With r2SCAN on r2SCAN+rVV10 geometries, we obtain for 2H-MoTe2 (P63/mmc) with S on 6.25% of the Te sites (1.6×10²¹ cm⁻³) (bulk layered crystal, periodic array of neutral dopants, at the undoped r2SCAN+rVV10 lattice, no spin-orbit coupling) (remark: not checked against measurements) a no. of free carriers per dopant (host conduction or valence band) of 0.00.
Calculations on GaAlAs$_2$:C (P-4m2, 12.5% of Al sites, [C] = 1.4×10²¹ cm⁻³) (ordered alloy, neutral dopants in a periodic supercell, undoped r2SCAN lattice parameters, without SOC) with LAK on r2SCAN geometries (remark: not checked against measurements; one dopant per cell can't show mixed charge states) yield a no. of free carriers per dopant (host conduction or valence band) of 0.00.
Calculations on β-Ga$_2$O$_3$ (C2/m) with substitutional As_Ga at a concentration of 3.2×10²¹ cm⁻³ (8.33% of Ga sites) (ordered array of neutral impurities, 6 nearest-neighbor O, pure host's r2SCAN lattice, local symmetry C$_s$, spin-orbit coupling neglected) with TASK on r2SCAN geometries (remark: not checked against measurements; one dopant per cell can't show mixed charge states) yield a no. of free carriers per dopant (host conduction or valence band) of 0.00.
Calculations on 4H-SiC (space group P6₃mc) in which S replaces 2.78% of the Si atoms (1.3×10²¹ cm⁻³) (periodic dopant array (neutral), hexagonal site, first shell 4 C, lattice not relaxed for doping (undoped r2SCAN), Cs point group at the site, without SOC) with TASK on r2SCAN geometries (remark: not checked against measurements; another form is close in energy, and other methods may prefer it; one dopant per cell can't show mixed charge states) yield a no. of free carriers per dopant (host conduction or valence band) of 0.00.